DFT results

According to DFT (r2SCAN), the (001) surface plane of Ag₆BiF₁₂ (P-1, triclinic) (Ag termination above F and AgF, from the bulk band edges) has an ionization potential of 6.60 eV. At the hybrid DFT (HSE06) level, the (11-20) surface of CsBrF6 (R-3) (ending in F over F and F, from the bulk band edges) shows an ionization potential of 8.95 eV. At the hybrid DFT (HSE06) level, the (0001) surface of CaIr2P2 (P3221) (ending in P over CaIr, from the bulk band edges) shows an ionization potential of 4.19 eV. At the hybrid DFT (HSE06) level, the (010) surface plane of Sr₃Pt₂O₆ (C2/c, monoclinic) (half a layer of Pt termination above PtO₄, from the bulk band edges) shows an ionization potential of 6.34 eV. At the DFT (r2SCAN) level, the (001) surface plane of Mg₄(CN₂)N₂ (Pnma, orthorhombic) (Mg termination above N, from the bulk band edges) shows an ionization potential of 3.47 eV. According to DFT (r2SCAN), the (100) surface plane of Fe₂CrSi (Fm-3m, cubic) (2 Fe termination above CrSi, from the bulk band edges) has an ionization potential of 4.43 eV. At the hybrid DFT (HSE06) level, the (101) surface plane of LiSrSb (Pnma, orthorhombic) (Li termination above Sb, from the bulk band edges) shows an ionization potential of 3.80 eV. At the DFT (r2SCAN) level, the (0001) surface plane of CaSnTeO₆ (P-31c, trigonal) (half a layer of Ca termination above 3 O, from the bulk band edges) shows an ionization potential of 5.89 eV. At the DFT (r2SCAN) level, the (112) surface of Pd2OCl2 (I41/amd) (ending in Cl over half a plane of Pd and PdO, from the bulk band edges) shows an ionization potential of 5.98 eV. At the hybrid DFT (HSE06) level, the (10-10) surface plane of Ba₃Bi₂TeO₉ (P-3c1, trigonal) (O termination above BaBi, from the bulk band edges) shows an ionization potential of 4.63 eV. According to hybrid DFT (HSE06), the (10-11) surface plane of BZT (Ba₃ZnTa₂O₉) (half a layer of ZnO₂ termination above BaO, from the bulk band edges) has an ionization potential of 6.37 eV. At the r²SCAN+rVV10 level, the (10-116) surface plane of ordered MgTe₀.₂₅Se₀.₇₅ (R3m, rhombohedral) (Mg₄TeSe₃ termination above Mg₄TeSe₃, from the bulk band edges) shows an ionization potential of 5.52 eV.